DFT results

compound, symmetry, case, functional, remark, result
4H-carborundum, P63mc, "carbon vacancy, 4H polytype, charge +1, spin 1/2, on the quasi-cubic site of C, about Cs symmetry, nucleus: Si with 3 C at 1.86 to 1.91 Å, 3.04 Å from the atom with the most spin", DD-PBE0 on HSE06 geometries, -, net spin on the atom (in its Voronoi cell) 0.131 electrons
diamond cubic Si, Fd-3m, "N on Si's site next to Pt on Si's site, charge 0, spin 1/2, about C1 symmetry, nucleus: Pt with 3 Si at 2.33 to 2.37 Å and 1 N at 2.48 Å, part of the defect and with the most spin", HSE06 hybrid DFT, this charge is never the stable one, net spin on the atom (in its Voronoi cell) 0.261 electrons; net s spin on the atom (in its PAW sphere) -0.001 electrons; net p spin on the atom (in its PAW sphere) 0.025 electrons; net d spin on the atom (in its PAW sphere) 0.090 electrons
indium gallium zinc oxide, P2/m, "defect pair of the indium vacancy and substitutional tungsten on the indium site, Ga and Zn ordered in rows, charge +1, spin 1/2, on the In site with 6 O at a mean 2.19 Å and the In site with 6 O at a mean 2.19 Å, about C1 symmetry, nucleus: W with 6 O at 1.80 to 2.17 Å, part of the defect, 5.23 Å from the atom with the most spin", HSE06 hybrid DFT, -, net spin on the atom (in its Voronoi cell) 0.000 electrons
monoclinic hafnium dioxide, P21/c, "defect pair of interstitial oxygen and substitutional silicon on the hafnium site, charge -1, spin 1/2, about C1 symmetry, nucleus: Si with 4 O at 1.63 to 1.66 Å, part of the defect, 3.09 Å from the atom with the most spin", r2SCAN on HSE06 geometries, this charge is never the stable one, net spin on the atom (in its Voronoi cell) 0.011 electrons
beta-Si3N4, P63/m, "Ge on Si's site next to a vacancy of N, charge -2, spin 1/2, on the N site with 3 Si at a mean 1.74 Å, about Cs symmetry, nucleus: Si with 4 N at 1.72 to 1.75 Å, 5.16 Å from the atom with the most spin, mean of 2 alike", HSE06 hybrid DFT, -, net spin on the atom (in its Voronoi cell) 0.007 electrons; net s spin on the atom (in its PAW sphere) 0.001 electrons; net p spin on the atom (in its PAW sphere) 0.002 electrons; net d spin on the atom (in its PAW sphere) 0.001 electrons
sinoite (disilicon dinitride oxide), -, "defect pair of the nitrogen vacancy and substitutional carbon on the nitrogen site, charge +3, spin 1/2, about C1 symmetry, nucleus: Si with 1 O at 1.62 Å, 2 N at 1.70 to 1.73 Å and 1 C at 1.85 Å, 1.85 Å from the atom with the most spin", r2SCAN on HSE06 geometries, -, net spin on the atom (in its Voronoi cell) 0.007 electrons
zinc blende SiGe, F-43m, "defect pair of the silicon vacancy and substitutional carbon on the silicon site, an ordered alloy, charge -1, spin 1/2, about Cs symmetry, nucleus: Ge with 3 Si at 2.41 to 2.44 Å, with the most spin, mean of 2 alike", DD-PBE0 on HSE06 geometries, the ground state is unsure; may be spin-contaminated, net spin on the atom (in its Voronoi cell) 0.218 electrons
α-quartz silicon(IV) oxide, -, "interstitial iron atom, charge +1, spin 3/2, about C2 symmetry, nucleus: Si with 4 O at 1.60 to 1.65 Å, 2.94 Å from the atom with the most spin, mean of 2 alike", HSE06 hybrid DFT, -, net spin on the atom (in its Voronoi cell) -0.003 electrons
gallium monoarsenide, -, "antisite arsenic on the gallium sublattice, charge +1, spin 1/2, about Td symmetry, nucleus: Ga with 4 As at 2.45 to 2.46 Å, 4.7 Å from the atom with the most spin, mean of 6 alike", DD-PBE0 on HSE06 geometries, -, net spin on the atom (in its Voronoi cell) 0.000 electrons
cubic yttrium(III) oxide, Ia-3, "substitutional nitrogen on the oxygen site, charge +2, spin 1/2, about C1 symmetry, nucleus: Y with 5 O at 2.17 to 2.28 Å and 1 N at 2.55 Å, 2.55 Å from the atom with the most spin, mean of 2 alike", r2SCAN on HSE06 geometries, -, net spin on the atom (in its Voronoi cell) 0.017 electrons